crystal & symmetry & system & theory & remark & result \\
\hline
CuGaTeS & Cc & - & MACE-MPA-0+D3(BJ) (machine-learned potential) & - & Voigt–Reuss–Hill shear modulus 23.62 GPa; isotropic Young's modulus in the Voigt–Reuss–Hill (VRH) scheme 63.08 GPa; maximum zone-centre vibrational frequency of the computational cell 307.6 cm^-1; energy of mixing ΔE$_{mix}$ (reference states: CuGaTe$_{2}$ and CuGaS$_{2}$, both in space group I$\bar{4}$2d) 41.43 meV/atom; Poisson's ratio ν$_{H}$ in the Hill approximation 0.336; v$_{L}$ (polycrystal) 4.196 km s⁻¹ \\
rock-salt BaO & Fm-3m & Si substituting for O, 3.7% Si & r2SCAN+D3(BJ)-ATM & - & net magnetic moment of the simulation cell (spin only) 2 μB; maximum site-projected spin moment 1.070 μB \\
orthorhombic VCo$_{5}$ & #65 & - & MACE-MPA-0 (machine-learned potential) & - & bulk modulus B$_{0}$ 215 GPa \\
trigonal Hf$_{2}$Ta$_{2}$S$_{5}$Se$_{3}$ & #156 & neutral missing selenium atom (VSe) (site 1 of 3), 36-atom simulation cell, with respect to the elemental phases & r2SCAN+D3(BJ) & doubtful: the cell's symmetry or starting geometry may have kept it from a lower structure & ΔE$_{f}$ 3.77 eV \\
rhombohedral KScTl$_{2}$I$_{6}$ & #146 & bromine substituting for iodine (BrI) (site 1 of 2), site fraction 1/18 & DFT-r2SCAN & - & calculated maximum bandgap in the neighbourhood of the Fermi energy 2.611 eV; calculated energy of the lowest unoccupied state relative to the highest occupied state 2.611 eV \\
monoclinic Sr$_{2}$ZnPAs & #11 & - & PET-MAD-S 1.6 (machine-learned potential) & - & lowest optical phonon frequency at Γ (imaginary shown as negative) 54.77 cm^-1 \\
SrRu2O6 & P-31m & (11-20) surface, 7.9 Å film & DFT-PBEsol & - & E$_{surf}$ 0.92 J/m^2 \\
tetragonal Cs$_{2}$K$_{2}$Mg$_{4}$SbAs$_{3}$ & #107 & - & mBJ & - & CBM effective mass 0.28 mₑ \\
tetragonal Sc$_{2}$SbO$_{2}$ & #139 & bismuth substituting for antimony (BiSb), site fraction 1/5 & DFT-PBEsol & - & density of states within about 0.4 eV of the Fermi energy 0.129 states/eV per atom \\
MnRh5Se8 & I-4m2 & Mo substituting for Rh (4-fold site), 1 in 10 & DFT-r2SCAN & doubtful & density of states within about 0.4 eV of the Fermi energy 0.343 states/eV per atom; degree of spin polarisation around E$_{F}$ -8.42 %; net magnetic moment of the simulation cell (spin only) 3.673 μB; maximum site-projected spin moment 4.142 μB \\
rhombohedral MgCN$_{2}$ & #166 & palladium substituting for magnesium (PdMg), site fraction 1/16 & RS-DDH & - & calculated energy of the lowest unoccupied state relative to the highest occupied state 3.583 eV; net magnetic moment of the simulation cell (spin only) 2 μB; maximum site-projected spin moment 1.291 μB \\
Pt3Sn4 & C2/m & - & DFT-HSE06 & doubtful: it includes the strain energy of another functional's geometry & heat of formation -0.58 eV per atom \\
monoclinic Ti$_{2}$Nb$_{3}$N$_{5}$(100) slab & #12 & 10.2 Å thick film & DFT-PBEsol & - & E$_{surf}$ 1.79 J/m^2 \\
monoclinic PdAgF$_{4}$(100) slab & #12 & 7.1 Å thick film & SOGGA & doubtful: it includes the strain energy of another functional's geometry & E$_{surf}$ 0.15 J/m^2 \\
monoclinic RbTlO(110) slab & #12 & 10.6 Å thick film & DFT-PBEsol & - & electron affinity (EA) 1.53 eV \\
TiMnSb & P4/nmm & (100) surface, 6.1 Å film & BLYP & doubtful: it includes the strain energy of another functional's geometry & E$_{surf}$ 1.02 J/m^2 \\
A15 Cr(111) slab & - & 6.8 Å thick film & DFT-r2SCAN & - & film thickness measured between the outermost atomic centers 5.924 Å \\
tetragonal Ir$_{3}$Rh(100) slab & #139 & 3.8 Å thick film & r2SCAN+rVV10 & - & E$_{surf}$ 3.41 J/m^2 \\
wolframite-type FeVO4 & P2/c & (001) surface, 4.8 Å film & DFT-PBEsol & not the ground state & electron affinity (EA) 6.52 eV \\
monoclinic ordered GeS$_{0.125}$Se$_{0.875}$ & #6 & - & DFT-HSE06 & - & calculated maximum bandgap in the neighbourhood of the Fermi energy 1.422 eV; calculated energy of the lowest unoccupied state relative to the highest occupied state 1.422 eV \\
trigonal Sc$_{2}$Pd$_{3}$Al & #164 & neutral aluminum on the palladium site (AlPd) (next to 1 Al, 6 Pd and 7 Sc), cell size N$_{atoms}$ = 48 & r2SCAN+SOC & - & density of states within about 0.4 eV of the Fermi energy 0.508 states/eV per atom \\
tetragonal SrPt$_{2}$GaGe(100) slab & #129 & 4.3 Å thick film & DFT-r2SCAN & - & E$_{surf}$ 0.90 J/m^2 \\
rhombohedral Ti$_{3}$Mo$_{2}$(0001) slab & #166 & 4.6 Å thick film & DFT-r2SCAN & - & E$_{surf}$ 2.32 J/m^2 \\
orthorhombic TaW$_{3}$Se$_{8}$ & #44 & neutral tantalum on the tungsten site (TaW) (site 2 of 2), 24-atom simulation cell, with respect to the elemental phases & DFT (LDA) & doubtful: it includes the strain energy of another functional's geometry & ΔE$_{f}$ -0.77 eV \\
MnZn4Ga8 & Immm & - & DFT-r2SCAN & - & average distance d$_{avg}$ from Zn to the 11 nearest atoms 2.782 Å \\
triclinic Ca$_{9}$In$_{4}$N & #2 & neutral native calcium interstitial ($\mathrm{Ca_{i}}$), cell size N$_{atoms}$ = 28 & r2SCAN+SOC & - & density of states within about 0.4 eV of the Fermi energy 0.679 states/eV per atom \\
rhombohedral Sr$_{3}$InRhO$_{6}$ & #167 & tin substituting for rhodium (SnRh), site fraction 1/4 & DFT-r2SCAN & - & calculated maximum bandgap in the neighbourhood of the Fermi energy 1.801 eV; calculated energy of the lowest unoccupied state relative to the highest occupied state 0.000 eV \\
monoclinic Ru$_{2}$Si(001) slab & #12 & 21.7 Å thick film & DFT-r2SCAN & - & work function Φ 4.59 eV \\
monoclinic In$_{3}$Se$_{2}$S$_{2}$ & #12 & - & DFT-PBEsol & - & density of states within about 0.2 eV of the Fermi energy 0.184 states/eV per atom; Voigt–Reuss–Hill shear modulus 28.38 GPa; isotropic Young's modulus in the Voigt–Reuss–Hill (VRH) scheme 70.66 GPa; Poisson's ratio ν$_{H}$ in the Hill approximation 0.245; v$_{L}$ (polycrystal) 3.819 km s⁻¹; polycrystalline transverse sound velocity 2.220 km s⁻¹ \\
orthorhombic ScBiFe$_{2}$O$_{6}$ & #38 & - & TASK & not the ground state & maximum site-projected spin moment 4.150 μB \\
YPd2Sb & P63/mmc & (11-20) surface, 11.3 Å film & DFT-HSE06 & - & work function Φ 4.05 eV \\
monoclinic HfNb$_{2}$WC$_{4}$ & #8 & - & vdW-DF-cx & - & density of states within about 0.4 eV of the Fermi energy 0.338 states/eV per atom \\